Calculated properties

According to LDA, hexagonal ordered Na₀.₅Li₀.₅S in P6₃/mmc has a hole effective mass mh* harmonically averaged over directions of 0.754 m0.
At the TPSS level, orthorhombic ordered ZrSn₀.₅Ge₀.₅O₄ in Cmm2 shows a hole effective mass mh* harmonically averaged over directions of 1.844 m0.